Simulation summary

DFT (PBEsol) predicts that VFe₂Rh [I4/mmm] (remark: doubtful) has a second-order elastic constant C12 of 199.0 GPa, a second-order elastic constant C13 of 127.1 GPa, a second-order elastic constant C33 of 251.2 GPa, a second-order elastic constant C44 of 158.3 GPa, a largest atomic spin magnetic moment of 1.294 Bohr magnetons and a Poisson's ratio (Hill) of 0.255.
PET-MAD-S 1.6 (machine-learned potential) gives Si3P4 [P31c] an average volume per atom of 21 A^3/atom.